Calculated properties

Q: What does PBEsol+SOC give for the CoErSi₂(001) surface [Cmcm, orthorhombic] (3.9 Å film)?
A: The net magnetic moment μ is 0.6 Bohr magnetons per atom.